Calculated properties

fcc Au Σ9 (221)[1-10] symmetrical tilt grain boundary with K impurity, solute at its minimum-energy site, area per solute 0.77 nm² by DFT-r2SCAN -> shortest K-Au distance from the solute 3.11 Å, Bader charge of the K solute 0.74 e, Voronoi volume of the K solute 23.4 Å³